gaseous SiCl2(CH3)2; ωB97X-D3(BJ); dipole moment 2.48 D